Simulation summary

α-V2O5 (Pmmn), Mo on V's site | DFT-HSE06 (remark: further charges may be stable) | E(+/0) - E_VBM 2.41 eV | E_CBM - E(+/0) 0.85 eV
Mg2Si2AsP3 (#5), Mg monovacancy (V_Mg) | DD-RSH-CAM (remark: further charges may be stable) | E(−/2−) - E_VBM 1.06 eV | E_CBM - E(−/2−) 1.03 eV